Y₃Rh₈Bi (space group R3m); r2SCAN meta-GGA; ⟨ε2^inter⟩ (800–2500 nm): 67
Nb₅Cu₄Si₄ (space group I4/m); r2SCAN meta-GGA; ⟨ε2^inter⟩ (800–2500 nm): 38
Pd₄Pt₂In (space group C2/m); r2SCAN meta-GGA; ⟨ε2^inter⟩ (800–2500 nm): 75
ZrB₁₂ (space group Fm3̄m); r2SCAN meta-GGA; ⟨ε2^inter⟩ (800–2500 nm): 7.9
Sr₄Pt₃Si (space group Pmm2); r2SCAN meta-GGA; ⟨ε2^inter⟩ (800–2500 nm): 17
Zr₃PtO (space group Cmcm); r2SCAN meta-GGA; ⟨ε2^inter⟩ (800–2500 nm): 33
Rh₂Au₃Zn₄ (space group P3̄m1); r2SCAN meta-GGA; ⟨ε2^inter⟩ (800–2500 nm): 32
SrCaIr2Si2 (space group P4mm); r2SCAN meta-GGA; ⟨ε2^inter⟩ (800–2500 nm): 13
Rh₂Al₅ (space group P6₃/mmc); r2SCAN meta-GGA; ⟨ε2^inter⟩ (800–2500 nm): 35
ordered Ba₀.₅Ca₀.₅Ge₂ (space group Immm); r2SCAN meta-GGA; ⟨ε2^inter⟩ (800–2500 nm): 22
HfPt6Cu5 (space group Cmmm); r2SCAN meta-GGA; ⟨ε2^inter⟩ (800–2500 nm): 38
Sr₃Ga₃Si₂ (space group Cmcm); r2SCAN meta-GGA; ⟨ε2^inter⟩ (800–2500 nm): 18
W₅Mo₄ (space group C2/m); r2SCAN meta-GGA; ⟨ε2^inter⟩ (800–2500 nm): 21
Pd₂PtSi (space group Fmmm); r2SCAN meta-GGA; ⟨ε2^inter⟩ (800–2500 nm): 42
6H-CaAlSi; r2SCAN meta-GGA; ⟨ε2^inter⟩ (800–2500 nm): 13
Y4Pt2Ag (space group R-3m); r2SCAN meta-GGA; ⟨ε2^inter⟩ (800–2500 nm): 34